Calculations on Ta-site Mo in amorphous Ta50C25N25 (unweighted average over sites) with RPBE on r2SCAN geometries (remark: not checked against measurements; a learned potential made the glass) yield a substitution energy with bulk Mo and bulk Ta as reference states of 0.89 eV.
With BEEF-vdW on rescaled rev-vdW-DF2 geometries, we obtain for Mg substituting for one Rh atom at a depth of 1.2 Å in Rh(110) (remark: the same calculation in rev-vdW-DF2 missed its lab check on pure metals) a ΔE_sub (Mg from Mg(s), Rh to Rh(s)) of -1.09 eV and a segregation energy ΔE_seg referenced to a like site 5.2 Å beneath the surface (negative values favour this site) of -0.20 eV.
Calculations on Si-terminated C54-TiSi2(111) with one Ti atom 4.7 Å below the surface replaced by Mo (lattice parameters a < b < c) with rev-vdW-DF2 (remark: this method missed its lab check on pure metals; the clean surface is partly reconstructed) yield a ΔE_sub (Mo from Mo(s), Ti to Ti(s)) of 0.39 eV.
Calculations on Si in place of one Al atom 4.7 Å below the Al-terminated θ-CuAl2(001) surface with rev-vdW-DF2 (remark: this method missed its lab check on pure metals) yield a ΔE_sub (Si from Si(s), Al to Al(s)) of 0.51 eV.
With rev-vdW-DF2, we obtain for F in place of one Zr atom 4.3 Å below the Si-terminated ZrSi2(021) surface (axes c < a < b, F relaxes off the site) (remark: this method missed its lab check on pure metals) a F_Zr defect formation energy with chemical potentials fixed by gas-phase HF minus ½ H2 for F and the elemental solid for Zr of 4.82 eV and a segregation energy ΔE_seg referenced to a like site 4.6 Å beneath the surface (negative values favour this site) of 0.30 eV.
With BEEF-vdW on rescaled rev-vdW-DF2 geometries, we obtain for one Cu atom in Mo(111) (substitutional site, top surface layer) (remark: the same calculation in rev-vdW-DF2 missed its lab check on pure metals) a ΔE_sub (Cu from Cu(s), Mo to Mo(s)) of -0.30 eV.
Calculations on Al in place of one Ir atom 0.8 Å below the Si-terminated IrSi(011) surface (axes b < a < c) with rev-vdW-DF2 (remark: this method missed its lab check on pure metals) yield a ΔE_sub (Al from Al(s), Ir to Ir(s)) of -0.01 eV.
With RPBE on rescaled rev-vdW-DF2 geometries, we obtain for the IrAl(110) slab with one Rh atom substituted at the Al site 4.4 Å below its Al/Ir-terminated surface (remark: the same calculation in rev-vdW-DF2 missed its lab check on pure metals) a ΔE_sub (Rh from Rh(s), Al to Al(s)) of 3.29 eV.